Simulation summary

rev-vdW-DF2 run on reaction Rh(C2H4)2(acac)* + O* → Rh(C2H4)2* + CH3C(O)2CHC(CH3)O* on Rh(111) precovered with 7.6 O per nm², 1.57 nm² cell, acac: acetylacetonate (remark: the layer has a lower arrangement that the search missed; the barrier may be too high, as the path starts above the reactants' lowest state; the layer rearranges into a higher form than its reference, and a lower one may exist; the search may have missed a lower arrangement of the layer; the barrier may be too low, as DFT didn't follow the whole path; DFT didn't follow the whole path) finished: d_TS(Rh-O), breaking bond = 2.10 Å, d_TS(C-O), forming bond = 2.13 Å, ν_imag of the transition state (magnitude, slab frozen) = 198 cm⁻¹, Bader charge on the adsorbate in the transition state (net) = -0.59 e, zero-point energy correction to the forward activation energy = -0.09 eV